Relaxed structures from a DFT study of these cases:
- MoCl5 adsorbed on a full inhibitor layer of acetic acid (bound by AcOH + OH* → C2H3O2* + H2O; 4.1 per nm²) on amorphous MoO3 with 4.1 OH per nm² (a model of molybdenum's native oxide)
- the reaction MoCl5 → MoCl4* + Cl* at a full inhibitor layer of acetic acid (bound by AcOH + OH* → C2H3O2* + H2O; 4.1 per nm²) on amorphous MoO3 with 4.1 OH per nm² (a model of molybdenum's native oxide)
- the reaction [C2H3O2]* + MoCl5 → Cl* + [C2H3O2]MoCl4* at a full inhibitor layer of acetic acid (bound by AcOH + OH* → C2H3O2* + H2O; 4.1 per nm²) on amorphous MoO3 with 4.1 OH per nm² (a model of molybdenum's native oxide)
- MoCl5 adsorbed on a full inhibitor layer of acetic acid (bound by AcOH + OH* → C2H3O2* + H2O; 4.1 per nm²), less one molecule per cell, on amorphous MoO3 with 4.1 OH per nm² (a model of molybdenum's native oxide)
- the reaction MoCl5 → MoCl4* + Cl* at a full inhibitor layer of acetic acid (bound by AcOH + OH* → C2H3O2* + H2O; 4.1 per nm²), less one molecule per cell, on amorphous MoO3 with 4.1 OH per nm² (a model of molybdenum's native oxide)
- the reaction O-H* + MoCl5 → O-MoCl4* + HCl at a full inhibitor layer of acetic acid (bound by AcOH + OH* → C2H3O2* + H2O; 4.1 per nm²), less one molecule per cell, on amorphous MoO3 with 4.1 OH per nm² (a model of molybdenum's native oxide)
- the reaction [C2H3O2]* + MoCl5 → Cl* + [C2H3O2]MoCl4* at a full inhibitor layer of acetic acid (bound by AcOH + OH* → C2H3O2* + H2O; 4.1 per nm²), less one molecule per cell, on amorphous MoO3 with 4.1 OH per nm² (a model of molybdenum's native oxide)

They can include metastable forms and reference structures, such as a clean host or a free molecule. Learned potentials proposed many of the starting structures, and made any amorphous part.

A slab (C12Cl5H18Mo25O81, net moment 1 μB), relaxed in r2SCAN+rVV10 with the first 43 atoms held:
141
Lattice="13 0 0 -6.5 11.2583 0 0 0 30" pbc="T T F"
O -2.151 4.494 6
O -0.95 9.185 7.229
O 8.567 1.091 7.396
Mo -2.117 4.834 7.626
O -1.539 6.527 7.747
O 6.435 5.624 7.984
O 9.152 5.327 8.115
O -0.499 4.087 8.322
O 10.257 3.019 8.43
O 5.813 8.746 8.506
O 2.169 2.164 8.592
O 3.189 4.625 8.637
Mo -1.074 8.255 8.609
O 0.763 7.199 8.722
Mo 8.963 1.84 8.828
O 2.924 8.847 8.979
O 7.749 3.328 9.081
Mo 7.602 5.463 9.164
O -2.623 8.65 9.317
O 4.824 2.537 9.488
Mo 2.947 3.269 9.6
O 0.022 9.267 9.84
O 9.829 0.616 9.915
O -0.38 1.605 9.937
O 7.693 7.056 9.885
Mo 1.635 8.255 9.87
Mo -0.291 3.282 9.985
O -5.095 9.765 10.029
O 7.378 1.193 10.089
Mo 6.277 8.704 10.109
O -2.503 11.09 10.23
Mo 6.331 2.698 10.397
O 1.331 3.843 10.587
O 6.424 4.612 10.554
O -1.199 6.78 10.633
O 5.244 7.024 10.683
O 5.21 9.742 10.908
Mo -3.538 9.984 10.949
O 9.081 5.018 10.977
O -1.529 3.874 11.064
O 2.178 7.141 11.236
O 3.85 4.557 11.278
O 2.118 9.838 11.312
O 2.944 2.054 11.486
Mo 9.055 0.246 11.635
O 9.121 2.445 11.637
Mo 4.888 5.772 11.912
O 5.974 2.479 12.051
O -2.722 8.597 12.062
Mo -1.544 7.216 12.235
Mo 9.663 4.019 12.281
O -4.099 10.853 12.356
O 10.344 0.198 12.701
O 7.583 0.59 12.789
O 0.046 7.739 12.898
O -2.21 5.786 12.987
O 7.055 8.525 13.021
O 6.117 5.137 13.067
O 3.9 6.695 13.082
Mo 2.769 1.643 13.167
Mo 1.979 7.266 13.235
O 4.565 0.777 13.418
O 0.848 1.693 13.368
O 11.114 3.097 13.465
O 8.556 4.271 13.604
Mo 6.261 1.197 13.898
O 3.196 3.082 13.919
O 1.596 5.958 14.226
O 2.306 8.619 14.194
Mo -0.595 2.304 14.401
O 6.431 2.828 14.587
Mo 7.274 8.444 14.705
Mo 6.791 4.801 14.904
O 7.448 6.504 14.898
O 2.697 0.642 15.148
O -4.031 8.683 15.061
O 6.578 0.18 15.201
O 11.716 1.021 15.41
O 0.097 3.444 15.421
O 6.738 10.087 15.389
O 5.433 7.875 15.547
O 5.303 5.027 15.627
O -2.213 6.852 15.955
H 3.337 6.578 16.089
C 4.448 8.411 16.152
O -1.731 9.67 16.235
O 7.782 4.219 16.371
O 4.353 9.644 16.419
C 3.387 7.498 16.665
H 2.429 8.009 16.689
Mo 2.72 0.991 16.864
Mo -2.824 8.129 16.858
Mo 5.917 10.934 16.919
O 3.016 2.625 17.017
H 0.673 9.653 17.024
C -1.217 10.581 16.988
O 0.844 0.872 17.066
O 10.554 3.77 17.057
O 4.687 0.416 17.203
O 8.577 1.755 17.235
O 8.326 7.546 17.386
H 5.971 6.554 17.466
H 0.063 3.919 17.667
H 3.669 7.24 17.692
O -3.861 10.066 17.692
C 0.071 10.294 17.663
Mo 8.577 3.324 17.829
H 0.589 11.217 17.898
O 11.196 0.617 18.03
C 8.004 6.451 18.025
O 6.372 9.839 18.113
C -1.958 3.599 18.211
O 8.847 5.596 18.31
C 6.557 6.366 18.364
O -2.091 7.969 18.371
C -0.537 3.768 18.559
H -0.157 9.767 18.595
H 6.302 5.405 18.794
C -3.92 10.538 18.891
O 2.635 0.534 18.991
H 3.04 10.146 18.955
H -0.206 2.895 19.126
O 10.18 3.275 19.119
H 6.327 7.159 19.08
O 7.459 3.246 19.166
H -0.458 4.633 19.224
C 10.994 0.38 19.381
H 8.884 0.428 19.488
Cl 4.673 3.511 19.722
C 3.191 10.971 19.655
H -4.337 8.672 19.843
C -4.027 9.682 20.094
O 11.818 0.722 20.176
Cl 6.092 0.707 20.526
H -3.046 9.645 20.575
H 3.156 10.633 20.687
H -4.722 10.146 20.793
Mo 6.448 2.967 21.065
Cl 6.825 5.208 21.549
Cl 8.548 2.441 21.763
Cl 5.359 2.689 23.014

A slab (C12H18Mo24O81), relaxed in r2SCAN+rVV10 with the first 43 atoms held:
135
Lattice="13 0 0 -6.5 11.2583 0 0 0 30" pbc="T T F"
O -2.151 4.494 6
O -0.95 9.185 7.229
O 8.567 1.091 7.396
Mo -2.117 4.834 7.626
O -1.539 6.527 7.747
O 6.435 5.624 7.984
O 9.152 5.327 8.115
O -0.499 4.087 8.322
O 10.257 3.019 8.43
O 5.813 8.746 8.506
O 2.169 2.164 8.592
O 3.189 4.625 8.637
Mo -1.074 8.255 8.609
O 0.763 7.199 8.722
Mo 8.963 1.84 8.828
O 2.924 8.847 8.979
O 7.749 3.328 9.081
Mo 7.602 5.463 9.164
O -2.623 8.65 9.317
O 4.824 2.537 9.488
Mo 2.947 3.269 9.6
O 0.022 9.267 9.84
O 9.829 0.616 9.915
O -0.38 1.605 9.937
O 7.693 7.056 9.885
Mo 1.635 8.255 9.87
Mo -0.291 3.282 9.985
O -5.095 9.765 10.029
O 7.378 1.193 10.089
Mo 6.277 8.704 10.109
O -2.503 11.09 10.23
Mo 6.331 2.698 10.397
O 1.331 3.843 10.587
O 6.424 4.612 10.554
O -1.199 6.78 10.633
O 5.244 7.024 10.683
O 5.21 9.742 10.908
Mo -3.538 9.984 10.949
O 9.081 5.018 10.977
O -1.529 3.874 11.064
O 2.178 7.141 11.236
O 3.85 4.557 11.278
O 2.118 9.838 11.312
O 2.961 2.058 11.45
Mo 9.026 0.249 11.636
O 9.111 2.431 11.599
Mo 4.925 5.752 11.904
O -2.683 8.612 12.047
O 5.982 2.465 12.053
Mo 9.695 3.993 12.235
Mo -1.536 7.214 12.236
O -4.101 10.891 12.335
O 6.991 8.196 12.552
O 10.304 0.199 12.711
O 7.547 0.55 12.842
O 0.059 7.709 12.914
O -2.215 5.78 12.973
O 6.113 5.11 13.131
O 3.911 6.674 13.059
Mo 2.776 1.779 13.154
Mo 1.997 7.208 13.229
O 0.848 1.905 13.299
O 11.154 3.039 13.376
O 4.503 0.866 13.5
O 8.61 4.207 13.582
O 3.236 3.269 13.77
Mo 6.238 1.168 13.963
O 1.592 5.848 14.146
Mo 7.312 8.296 14.245
O 2.303 8.514 14.261
Mo -0.584 2.344 14.413
O -4.116 8.857 14.405
O 6.544 2.791 14.629
O 7.653 6.485 14.778
Mo 6.971 4.767 14.895
O 6.483 9.917 14.863
O 6.43 0.136 15.282
O 12.137 0.788 15.272
O 2.56 1.115 15.263
O 5.513 7.644 15.287
O 0.09 3.501 15.43
O 5.582 4.976 15.812
O 10.496 2.764 15.963
O -2.182 5.553 15.984
H 3.431 6.368 15.955
H -0.207 7.187 16.102
C 4.72 8.067 16.15
O 8.144 4.263 16.243
C 3.598 7.205 16.626
Mo 6.26 10.642 16.562
H 0.784 5.814 16.66
H 2.702 7.81 16.743
O 4.823 9.206 16.739
O -3.008 8.145 16.807
C -1.279 5.519 16.851
C -0.104 6.417 16.864
Mo 2.446 1.56 16.957
O 2.435 3.228 17.003
Mo 9.814 3.87 17.067
O -5.359 9.673 17.056
O 0.717 0.945 17.222
O 4.55 1.446 17.283
O -2.85 10.753 17.363
C 4.696 0.218 17.539
O 11.068 0.36 17.495
H 3.882 6.815 17.608
H -0.306 9.985 17.59
O -1.416 4.632 17.791
H 6.764 0.388 17.934
H -0.005 6.86 17.857
H 6.31 5.498 18.016
C -0.539 10.931 18.076
O 9.214 5.783 18.175
Mo -3.583 8.917 18.177
O 9.431 2.981 18.457
C 8.175 6.286 18.604
O 5.837 10.416 18.742
C 4.815 11.155 18.651
O 8.09 7.576 18.813
C 6.942 5.504 18.91
O 2.541 1.293 19.065
H 7.201 4.472 19.14
H -0.689 10.729 19.141
O -2.314 8.723 19.274
O -4.404 10.405 19.516
H 6.385 5.969 19.719
H 3.01 10.89 19.681
C 10.437 0.196 19.808
C 2.051 0.367 19.79
H 10.173 1.253 19.806
H 4.414 11.153 20.738
H 0.474 1.351 20.775
C 1.373 0.797 21.054
H 2.017 1.486 21.6
H -5.393 11.199 21.666

A slab (C10Cl5H16Mo25O80, net moment 1 μB), relaxed in r2SCAN+rVV10 with the first 43 atoms held:
136
Lattice="13 0 0 -6.5 11.2583 0 0 0 30" pbc="T T F"
O -2.151 4.494 6
O -0.95 9.185 7.229
O 8.567 1.091 7.396
Mo -2.117 4.834 7.626
O -1.539 6.527 7.747
O 6.435 5.624 7.984
O 9.152 5.327 8.115
O -0.499 4.087 8.322
O 10.257 3.019 8.43
O 5.813 8.746 8.506
O 2.169 2.164 8.592
O 3.189 4.625 8.637
Mo -1.074 8.255 8.609
O 0.763 7.199 8.722
Mo 8.963 1.84 8.828
O 2.924 8.847 8.979
O 7.749 3.328 9.081
Mo 7.602 5.463 9.164
O -2.623 8.65 9.317
O 4.824 2.537 9.488
Mo 2.947 3.269 9.6
O 0.022 9.267 9.84
O 9.829 0.616 9.915
O -0.38 1.605 9.937
O 7.693 7.056 9.885
Mo 1.635 8.255 9.87
Mo -0.291 3.282 9.985
O -5.095 9.765 10.029
O 7.378 1.193 10.089
Mo 6.277 8.704 10.109
O -2.503 11.09 10.23
Mo 6.331 2.698 10.397
O 1.331 3.843 10.587
O 6.424 4.612 10.554
O -1.199 6.78 10.633
O 5.244 7.024 10.683
O 5.21 9.742 10.908
Mo -3.538 9.984 10.949
O 9.081 5.018 10.977
O -1.529 3.874 11.064
O 2.178 7.141 11.236
O 3.85 4.557 11.278
O 2.118 9.838 11.312
O 3.014 2.051 11.482
Mo 9.037 0.249 11.628
O 9.096 2.441 11.627
Mo 4.875 5.779 11.912
O -2.75 8.561 12.041
O 5.973 2.473 12.056
Mo -1.543 7.205 12.245
Mo 9.682 4.008 12.261
O -4.05 10.867 12.367
O 10.325 0.199 12.692
O 7.546 0.566 12.787
O 0.065 7.775 12.838
O 6.868 8.657 12.937
O -2.161 5.731 12.954
O 6.108 5.137 13.057
O 3.876 6.682 13.086
O 0.868 1.748 13.22
Mo 2.787 1.693 13.171
Mo 1.952 7.255 13.226
O 11.086 3.032 13.44
O 4.591 0.84 13.597
O 8.601 4.289 13.602
Mo 6.315 1.261 13.944
O 3.191 3.162 13.876
O 1.529 5.92 14.173
O 2.286 8.579 14.224
Mo -0.606 2.178 14.306
O 6.538 2.924 14.586
Mo 7.24 8.467 14.583
O 7.515 6.583 14.672
O -4.067 8.905 14.76
Mo 6.878 4.853 14.857
O -1.855 7.552 15.108
O 2.497 0.82 15.161
O 11.774 0.792 15.171
O 6.749 0.36 15.3
O 5.414 7.781 15.396
O 0.02 3.22 15.474
O 6.699 9.983 15.525
O 5.444 5.093 15.681
H 3.345 6.387 15.927
C 4.447 8.223 16.09
O -1.746 10.127 16.054
H 0.262 5.911 16.232
O 7.987 4.479 16.326
O -2.161 5.02 16.259
Mo -2.661 8.417 16.317
O 9.697 2.418 16.396
O 4.322 9.426 16.465
C 3.429 7.25 16.581
H 2.475 7.751 16.719
Mo 2.443 1.155 16.883
O 8.585 7.535 16.907
Mo 5.788 10.799 16.977
C -1.375 10.969 16.963
O 4.489 0.778 17.144
H 10.314 1.058 17.126
O 2.644 2.798 17.093
O 0.634 0.875 17.151
C -1.297 4.844 17.174
C 0.018 5.503 17.21
Mo 9.432 3.81 17.324
H 0.416 9.898 17.402
H 0.776 4.786 17.524
H 6.243 6.657 17.467
O -3.858 10.078 17.489
H 3.779 6.895 17.557
O 10.895 0.493 17.688
C 8.331 6.645 17.823
O -1.9 7.964 17.758
C -0.23 10.651 17.845
H -0.039 6.301 17.955
H 6.817 0.305 18.072
O -1.685 4.071 18.131
O 9.194 5.865 18.249
C 6.925 6.618 18.316
O 6.276 9.859 18.283
C -3.886 10.45 18.716
O 8.803 3.187 18.835
H -0.631 10.279 18.794
O 2.549 0.437 18.922
H 6.748 5.728 18.913
H 6.745 7.513 18.915
H -3.461 8.531 19.566
Cl 6.125 2.47 19.81
C -3.861 9.499 19.855
Cl 8.688 0.445 20.048
H -4.89 9.381 20.204
Mo 8.263 2.611 20.744
H -3.286 9.924 20.676
Cl 7.916 4.84 21.238
Cl 10.463 2.86 21.348
Cl 7.558 1.919 22.783

A slab (C10Cl5H16Mo25O80, net moment 1 μB), relaxed in r2SCAN+rVV10 with the first 43 atoms held:
136
Lattice="13 0 0 -6.5 11.2583 0 0 0 30" pbc="T T F"
O -2.151 4.494 6
O -0.95 9.185 7.229
O 8.567 1.091 7.396
Mo -2.117 4.834 7.626
O -1.539 6.527 7.747
O 6.435 5.624 7.984
O 9.152 5.327 8.115
O -0.499 4.087 8.322
O 10.257 3.019 8.43
O 5.813 8.746 8.506
O 2.169 2.164 8.592
O 3.189 4.625 8.637
Mo -1.074 8.255 8.609
O 0.763 7.199 8.722
Mo 8.963 1.84 8.828
O 2.924 8.847 8.979
O 7.749 3.328 9.081
Mo 7.602 5.463 9.164
O -2.623 8.65 9.317
O 4.824 2.537 9.488
Mo 2.947 3.269 9.6
O 0.022 9.267 9.84
O 9.829 0.616 9.915
O -0.38 1.605 9.937
O 7.693 7.056 9.885
Mo 1.635 8.255 9.87
Mo -0.291 3.282 9.985
O -5.095 9.765 10.029
O 7.378 1.193 10.089
Mo 6.277 8.704 10.109
O -2.503 11.09 10.23
Mo 6.331 2.698 10.397
O 1.331 3.843 10.587
O 6.424 4.612 10.554
O -1.199 6.78 10.633
O 5.244 7.024 10.683
O 5.21 9.742 10.908
Mo -3.538 9.984 10.949
O 9.081 5.018 10.977
O -1.529 3.874 11.064
O 2.178 7.141 11.236
O 3.85 4.557 11.278
O 2.118 9.838 11.312
O 3.018 2.051 11.484
Mo 9.035 0.249 11.628
O 9.091 2.441 11.627
Mo 4.875 5.778 11.913
O -2.75 8.559 12.041
O 5.972 2.47 12.055
Mo -1.541 7.205 12.246
Mo 9.682 4.007 12.26
O -4.052 10.867 12.365
O 10.322 0.199 12.692
O 7.544 0.564 12.789
O 0.069 7.774 12.835
O -2.158 5.729 12.952
O 6.822 8.688 12.984
O 6.105 5.13 13.055
O 3.879 6.683 13.088
Mo 2.793 1.7 13.174
O 0.875 1.765 13.221
Mo 1.954 7.249 13.227
O 11.087 3.026 13.433
O 4.589 0.839 13.603
O 8.604 4.289 13.602
Mo 6.315 1.257 13.947
O 3.203 3.169 13.875
O 1.529 5.905 14.161
O 2.284 8.563 14.24
Mo -0.605 2.179 14.304
O 6.542 2.921 14.585
Mo 7.224 8.465 14.616
O 7.509 6.584 14.659
O -4.08 8.915 14.764
Mo 6.88 4.851 14.854
O -1.851 7.584 15.07
O 2.487 0.837 15.17
O 11.794 0.774 15.153
O 6.748 0.359 15.305
O 5.417 7.77 15.446
O 0.002 3.221 15.484
O 6.702 9.966 15.599
O 5.448 5.09 15.683
H 3.343 6.381 15.953
C 4.452 8.208 16.143
O -1.76 10.138 16.055
H 0.284 5.965 16.214
O 9.763 2.491 16.31
O 7.989 4.485 16.32
O -2.141 5.083 16.251
Mo -2.667 8.423 16.292
O 4.326 9.409 16.524
C 3.429 7.234 16.62
H 2.477 7.738 16.762
Mo 2.426 1.165 16.894
O 8.587 7.516 16.888
H 10.306 1.098 17.042
Mo 5.768 10.823 17.002
C -1.391 10.974 16.972
O 2.637 2.807 17.104
O 4.474 0.781 17.16
O 0.616 0.902 17.157
C -1.272 4.897 17.16
C 0.048 5.547 17.189
Mo 9.467 3.839 17.294
H 0.409 9.912 17.398
H 0.803 4.819 17.484
O -3.877 10.072 17.484
O 10.854 0.538 17.64
H 3.774 6.864 17.592
H 6.292 6.203 17.659
O -1.913 7.95 17.731
C 8.327 6.67 17.842
H 0.008 6.335 17.945
C -0.248 10.648 17.853
H 6.786 0.302 18.104
O -1.657 4.119 18.113
O 9.161 5.849 18.251
C 6.939 6.71 18.383
O 6.232 9.95 18.363
H 6.589 7.736 18.483
C -3.906 10.441 18.713
O 8.874 3.141 18.789
H -0.652 10.249 18.79
O 2.531 0.427 18.924
H 6.889 6.168 19.324
H -3.318 8.584 19.586
C -3.881 9.479 19.843
Cl 6.216 2.467 19.866
Cl 8.728 0.378 19.983
H -4.916 9.198 20.053
Mo 8.397 2.546 20.707
H -3.474 9.956 20.731
Cl 10.628 2.705 21.237
Cl 8.145 4.779 21.227
Cl 7.75 1.872 22.772

A slab (C10Cl5H16Mo25O80, net moment 1 μB), relaxed in r2SCAN+rVV10 with the first 43 atoms held:
136
Lattice="13 0 0 -6.5 11.2583 0 0 0 30" pbc="T T F"
O -2.151 4.494 6
O -0.95 9.185 7.229
O 8.567 1.091 7.396
Mo -2.117 4.834 7.626
O -1.539 6.527 7.747
O 6.435 5.624 7.984
O 9.152 5.327 8.115
O -0.499 4.087 8.322
O 10.257 3.019 8.43
O 5.813 8.746 8.506
O 2.169 2.164 8.592
O 3.189 4.625 8.637
Mo -1.074 8.255 8.609
O 0.763 7.199 8.722
Mo 8.963 1.84 8.828
O 2.924 8.847 8.979
O 7.749 3.328 9.081
Mo 7.602 5.463 9.164
O -2.623 8.65 9.317
O 4.824 2.537 9.488
Mo 2.947 3.269 9.6
O 0.022 9.267 9.84
O 9.829 0.616 9.915
O -0.38 1.605 9.937
O 7.693 7.056 9.885
Mo 1.635 8.255 9.87
Mo -0.291 3.282 9.985
O -5.095 9.765 10.029
O 7.378 1.193 10.089
Mo 6.277 8.704 10.109
O -2.503 11.09 10.23
Mo 6.331 2.698 10.397
O 1.331 3.843 10.587
O 6.424 4.612 10.554
O -1.199 6.78 10.633
O 5.244 7.024 10.683
O 5.21 9.742 10.908
Mo -3.538 9.984 10.949
O 9.081 5.018 10.977
O -1.529 3.874 11.064
O 2.178 7.141 11.236
O 3.85 4.557 11.278
O 2.118 9.838 11.312
O 2.982 2.046 11.472
Mo 9.034 0.25 11.63
O 9.093 2.447 11.636
Mo 4.878 5.78 11.911
O 5.962 2.473 12.05
O -2.737 8.584 12.058
Mo -1.545 7.216 12.236
Mo 9.666 4.012 12.277
O -4.074 10.857 12.362
O 10.321 0.207 12.698
O 7.546 0.571 12.78
O 0.047 7.761 12.887
O 6.137 5.169 13.048
O -2.194 5.78 12.984
O 3.888 6.686 13.089
O 6.953 8.593 13.082
O 0.84 1.697 13.249
Mo 2.761 1.673 13.157
Mo 1.966 7.271 13.238
O 4.56 0.818 13.53
O 11.089 3.079 13.451
O 8.574 4.284 13.611
Mo 6.278 1.23 13.924
O 3.152 3.139 13.877
O 1.566 5.965 14.229
O 2.309 8.616 14.2
Mo -0.602 2.236 14.333
O 6.484 2.882 14.57
Mo 7.271 8.473 14.744
O 7.512 6.535 14.844
Mo 6.822 4.842 14.868
O -4.025 8.823 14.981
O 2.549 0.771 15.155
O 6.665 0.275 15.256
O 11.734 0.934 15.302
O 0.11 3.32 15.404
O 6.7 10.068 15.511
O 5.333 5.08 15.59
O 5.48 7.811 15.609
O -2.059 7.159 15.754
H 3.361 6.483 16.03
C 4.472 8.309 16.209
O -1.71 9.913 16.235
O 7.784 4.314 16.398
O 4.348 9.527 16.52
O -2.386 4.339 16.574
C 3.404 7.369 16.656
H 2.449 7.884 16.695
Mo -2.779 8.332 16.721
H -0.075 5.439 16.82
Mo 2.547 1.141 16.869
O 2.806 2.781 17.031
C -1.297 10.856 17.018
Mo 5.854 10.887 17.024
O 4.565 0.675 17.136
O 0.711 0.942 17.148
O 9.037 2.016 17.106
O 8.332 7.697 17.215
H 0.56 9.89 17.381
H 10.207 0.948 17.5
C -1.69 4.345 17.634
H 6.069 6.138 17.61
O -3.869 10.191 17.644
Mo 8.924 3.604 17.683
H 3.67 7.054 17.671
C -0.354 4.956 17.751
C -0.088 10.629 17.844
O 11.004 0.509 17.88
C 8.092 6.642 17.939
H 6.935 0.309 18.011
H 0.375 4.181 17.996
O 8.991 5.828 18.187
O -2.127 8.065 18.257
O 6.393 9.886 18.261
C 6.694 6.497 18.433
H -0.383 5.664 18.582
O 10.733 3.809 18.658
H 6.309 7.469 18.741
H -0.418 10.263 18.822
C -3.916 10.627 18.858
O 2.584 0.62 18.991
O 8.043 3.422 19.191
H 6.653 5.778 19.248
H -4.394 8.772 19.79
Cl 5.576 2.01 19.97
C -3.946 9.73 20.037
Cl 8.585 0.708 20.267
H -2.918 9.55 20.362
H -4.481 10.219 20.847
Mo 7.539 2.639 21.041
Cl 6.524 4.646 21.614
Cl 9.521 3.487 21.804
Cl 6.971 1.623 22.984

A slab (C10H16Mo24O80), relaxed in r2SCAN+rVV10 with the first 43 atoms held:
130
Lattice="13 0 0 -6.5 11.2583 0 0 0 27.5" pbc="T T F"
O -2.151 4.494 6
O -0.95 9.185 7.229
O 8.567 1.091 7.396
Mo -2.117 4.834 7.626
O -1.539 6.527 7.747
O 6.435 5.624 7.984
O 9.152 5.327 8.115
O -0.499 4.087 8.322
O 10.257 3.019 8.43
O 5.813 8.746 8.506
O 2.169 2.164 8.592
O 3.189 4.625 8.637
Mo -1.074 8.255 8.609
O 0.763 7.199 8.722
Mo 8.963 1.84 8.828
O 2.924 8.847 8.979
O 7.749 3.328 9.081
Mo 7.602 5.463 9.164
O -2.623 8.65 9.317
O 4.824 2.537 9.488
Mo 2.947 3.269 9.6
O 0.022 9.267 9.84
O 9.829 0.616 9.915
O -0.38 1.605 9.937
O 7.693 7.056 9.885
Mo 1.635 8.255 9.87
Mo -0.291 3.282 9.985
O -5.095 9.765 10.029
O 7.378 1.193 10.089
Mo 6.277 8.704 10.109
O -2.503 11.09 10.23
Mo 6.331 2.698 10.397
O 1.331 3.843 10.587
O 6.424 4.612 10.554
O -1.199 6.78 10.633
O 5.244 7.024 10.683
O 5.21 9.742 10.907
Mo -3.538 9.984 10.949
O 9.081 5.018 10.977
O -1.529 3.874 11.064
O 2.178 7.141 11.236
O 3.85 4.557 11.278
O 2.118 9.838 11.312
O 3.011 2.053 11.489
Mo 9.034 0.249 11.629
O 9.088 2.441 11.632
Mo 4.875 5.78 11.915
O -2.749 8.563 12.044
O 5.969 2.467 12.054
Mo -1.541 7.207 12.244
Mo 9.681 4.007 12.261
O -4.052 10.866 12.366
O 10.322 0.198 12.691
O 7.543 0.562 12.795
O 0.067 7.778 12.836
O -2.162 5.738 12.959
O 6.853 8.708 12.988
O 6.108 5.144 13.052
O 3.875 6.685 13.09
O 0.869 1.748 13.233
Mo 2.787 1.698 13.175
Mo 1.955 7.255 13.229
O 11.091 3.028 13.437
O 4.581 0.842 13.603
O 8.598 4.291 13.598
Mo 6.309 1.262 13.946
O 3.184 3.167 13.882
O 1.524 5.921 14.173
O 2.282 8.577 14.231
Mo -0.61 2.174 14.315
O 6.53 2.926 14.577
Mo 7.239 8.472 14.622
O 7.508 6.594 14.664
O -4.064 8.914 14.795
Mo 6.887 4.855 14.866
O -1.825 7.576 15.128
O 2.492 0.837 15.198
O 11.794 0.766 15.168
O 6.73 0.371 15.313
O 5.412 7.773 15.424
O 0.014 3.21 15.488
O 6.703 9.96 15.612
O 5.44 5.092 15.672
H 3.353 6.364 15.935
C 4.442 8.206 16.115
O -1.762 10.139 16.104
O 9.751 2.423 16.312
O 7.974 4.49 16.313
O -2.136 5.093 16.277
H 0.311 5.905 16.302
Mo -2.663 8.41 16.333
O 4.307 9.407 16.497
C 3.422 7.227 16.591
H 2.462 7.723 16.71
Mo 2.411 1.142 16.92
O 8.599 7.499 16.915
H 10.292 1.118 17.047
Mo 5.739 10.815 17.003
C -1.381 10.976 17.009
O 4.474 0.771 17.228
O 0.601 0.885 17.185
O 2.633 2.78 17.16
C -1.298 4.861 17.186
Mo 9.427 3.762 17.326
C 0.038 5.487 17.267
H 0.48 9.989 17.338
O -3.896 10.079 17.518
O 10.82 0.517 17.645
H 0.774 4.75 17.584
H 6.267 6.377 17.564
H 3.756 6.875 17.573
O -1.911 7.973 17.786
C 8.339 6.643 17.865
C -0.204 10.654 17.857
H -0.018 6.278 18.02
O -1.696 4.05 18.118
H 6.793 0.314 18.162
O 9.174 5.844 18.3
C 6.936 6.672 18.376
O 6.195 9.924 18.36
O 8.783 3.094 18.73
H 6.661 7.687 18.666
C -3.93 10.433 18.749
H -0.58 10.151 18.755
O 2.511 0.415 18.978
H 6.826 5.977 19.204
H -3.464 8.515 19.574
C -3.924 9.456 19.867
H -4.965 9.28 20.148
H -3.415 9.884 20.728
